Computed values

r²SCAN predicts that Cu5 Ga3 La1 (#63) has a magnetic moment of 0.00 μB/atom.
r²SCAN predicts that BaAg2Sb4 (Fddd) has a magnetic moment of 0.00 μB/atom.
r²SCAN predicts that ThCr2Si2-type BaCo2As2 (I4/mmm) has a magnetic moment of 0.00 μB/atom.
r²SCAN gives LaTiO2N (P-3m1) a magnetic moment of 0.00 μB/atom.
r²SCAN predicts that Cu1 Fe1 S2 (#111) has a magnetic moment of 0.00 μB/atom.
r²SCAN predicts that Y2NiAuAl6 (P4mm) has a magnetic moment of 0.00 μB/atom.
r²SCAN predicts that Zr2Be3Si (P-6m2) has a magnetic moment of 0.00 μB/atom.
r²SCAN predicts that K3 Se6 Ta1 (#1) has a magnetic moment of 0.00 μB/atom.